PBE+D3(BJ) gives TaNbPt₂SSe₇ (space group Pm, #6) (remark: doubtful: the cell and its end members may not have kept one structure) an enthalpy of mixing ΔH_mix from the Pm end members Ta₂Pt₂SSe₇ and Nb₂Pt₂SSe₇ of 1.873 meV per atom.